[optB88-vdW on rev-vdW-DF2 geometries] bare Cu(111), ordered monolayer of C6H6O (R-OH → RO* + ½ H2, R = phenyl), 5.21 molecules per nm², 2 per cell (remark: this kind of calculation missed its lab check; such changes were mostly too negative; noisy by about 0.05 eV): coating-induced work function change = -0.90 eV